compound & symmetry & functional & result \\
\hline
Ag2Ga2SeS3 & C2 & r²SCAN & average Bader charge of Ag 0.42 e; average Bader charge of Ga 1.27 e; average Bader charge of Se -0.73 e; average Bader charge of S -0.88 e \\
La2AgAu2 & P4/mbm & r²SCAN & average Bader charge of La 1.55 e; average Bader charge of Ag -0.56 e; average Bader charge of Au -1.27 e \\
Ni3CuGa2 & P-3m1 & r²SCAN & average Bader charge of Ni -0.25 e; average Bader charge of Cu 0.02 e; average Bader charge of Ga 0.36 e \\
magnesium orthoborate & R-3c & r²SCAN & average Bader charge of Mg 1.78 e; average Bader charge of B 2.41 e; average Bader charge of O -1.69 e \\
Mn3Co4Ge & I4/mmm & r²SCAN & average Bader charge of Mn 0.52 e; average Bader charge of Co -0.37 e; average Bader charge of Ge -0.07 e \\
Sr2Pt3Al9 & C2/c & r²SCAN & average Bader charge of Sr 1.20 e; average Bader charge of Pt -4.35 e; average Bader charge of Al 1.18 e \\
Ba5P2 & C2/c & r2SCAN+rVV10 & average Bader charge of Ba 0.79 e; average Bader charge of P -1.94 e \\
YHI2 & R3m & r2SCAN+rVV10 & average Bader charge of Y 1.92 e; average Bader charge of H -0.66 e; average Bader charge of I -0.63 e \\
Au4Ga4Sn3 & Immm & r²SCAN & average Bader charge of Au -0.92 e; average Bader charge of Ga 0.48 e; average Bader charge of Sn 0.58 e \\
FrSeH & I4/m & r2SCAN+rVV10 & average Bader charge of Fr 0.80 e; average Bader charge of H -0.12 e; average Bader charge of Se -0.68 e \\
Ba2NiPt4Sb3 & P-4m2 & r²SCAN & average Bader charge of Ba 1.31 e; average Bader charge of Ni 0.24 e; average Bader charge of Pt -0.97 e; average Bader charge of Sb 0.34 e \\
L11 CoPt & R-3m & r²SCAN & average Bader charge of Co 0.44 e; average Bader charge of Pt -0.44 e \\
RbK2AlAs2 & Ibam & r2SCAN+rVV10 & average Bader charge of Rb 0.71 e; average Bader charge of K 0.75 e; average Bader charge of Al 1.91 e; average Bader charge of As -2.06 e \\
Mg2Au & P-62m & r²SCAN & average Bader charge of Mg 1.52 e; average Bader charge of Au -3.04 e \\
Pb3V2O8 & P21/c & r²SCAN & average Bader charge of Pb 1.49 e; average Bader charge of V 2.23 e; average Bader charge of O -1.12 e \\
LaY2Pd & Cmcm & r²SCAN & average Bader charge of La 0.59 e; average Bader charge of Y 0.91 e; average Bader charge of Pd -2.41 e \\
ScZr6Zn & Amm2 & r²SCAN & average Bader charge of Sc 1.28 e; average Bader charge of Zr -0.01 e; average Bader charge of Zn -1.23 e \\
W2Mo6Cr & P-3m1 & r²SCAN & average Bader charge of W -0.16 e; average Bader charge of Mo 0.00 e; average Bader charge of Cr 0.30 e \\
V2MoAl & P4/mmm & r²SCAN & average Bader charge of V 0.46 e; average Bader charge of Mo -0.94 e; average Bader charge of Al 0.01 e \\
Np(PO4)Cl & C2/m & r2SCAN+U & average Bader charge of Np 2.68 e; average Bader charge of P 3.89 e; average Bader charge of O -1.49 e; average Bader charge of Cl -0.63 e \\
NaSn(HPO4)F & Pnma & r2SCAN+rVV10 & average Bader charge of Na 0.90 e; average Bader charge of Sn 1.50 e; average Bader charge of H 0.66 e; average Bader charge of P 3.87 e; average Bader charge of O -1.53 e; average Bader charge of F -0.81 e \\
K2LiTiAs2 & Ibam & r2SCAN+rVV10 & average Bader charge of K 0.74 e; average Bader charge of Li 0.87 e; average Bader charge of Ti 1.34 e; average Bader charge of As -1.85 e \\
La4GeBiN & Cmcm & r2SCAN+rVV10 & average Bader charge of La 1.39 e; average Bader charge of Ge -2.01 e; average Bader charge of Bi -1.77 e; average Bader charge of N -1.77 e \\
Sr2MgZn3In4 & P-4m2 & r²SCAN & average Bader charge of Sr 1.37 e; average Bader charge of Mg 1.41 e; average Bader charge of Zn -0.44 e; average Bader charge of In -0.71 e \\
AgCuNiF6 & P-1 & r2SCAN+U & average Bader charge of Ag 1.30 e; average Bader charge of Cu 1.45 e; average Bader charge of Ni 1.51 e; average Bader charge of F -0.71 e \\
Rb2SnO2 & P-1 & r²SCAN & average Bader charge of Rb 0.81 e; average Bader charge of Sn 1.13 e; average Bader charge of O -1.38 e \\
Y3AgAl3 & C2/m & r²SCAN & average Bader charge of Y 1.54 e; average Bader charge of Ag -1.86 e; average Bader charge of Al -0.92 e \\
ZrFe4Ge6 & I-42m & r²SCAN & average Bader charge of Zr 1.65 e; average Bader charge of Fe -0.22 e; average Bader charge of Ge -0.13 e \\
rubidium triiodide & Pnma & r2SCAN+rVV10 & average Bader charge of Rb 0.84 e; average Bader charge of I -0.28 e \\
Ba3Ni6V2O8(AsO4)4 & P1 & r2SCAN+U & average Bader charge of Ba 1.69 e; average Bader charge of Ni 1.39 e; average Bader charge of V 2.25 e; average Bader charge of As 2.77 e; average Bader charge of O -1.21 e \\
C16H12ClN3S & P-1 & r2SCAN+rVV10 & average Bader charge of C 0.12 e; average Bader charge of H 0.07 e; average Bader charge of N -0.92 e; average Bader charge of S 0.27 e; average Bader charge of Cl -0.25 e \\
CsK2In3F12 & R-3m & r²SCAN & average Bader charge of Cs 0.93 e; average Bader charge of K 0.93 e; average Bader charge of In 2.20 e; average Bader charge of F -0.78 e \\